Calculated properties

rev-vdW-DF2 predicts that an ordered monolayer of the thiol C10H5F17S (R-SH → RS* + ½ H2, R = 1H,1H,2H,2H-perfluorodecyl) on bare (111)-oriented palladium surface (remark: this kind of calculation missed its lab check; r2SCAN+rVV10's magnetism here may be an artefact) has a surface density that minimises the energy per adsorbed molecule (2.54, 3.05 and 3.81 compared) of 2.54 molecules/nm².
PBEsol on r2SCAN geometries predicts that Pt diffusion by exchange with a vacancy in NbSi2 (space group P6222) (substitutional on the Nb site, paired with V_Nb) (remark: not checked against measurements; an upper bound; activation energies built on it missed their lab check) has an activation energy for migration in the [001] direction of 4.97 eV, an upper-bound activation energy for migration in three dimensions of 5.44 eV and an E_saddle,max (solute hops) − E_min (solute–vacancy pair) of 4.04 eV.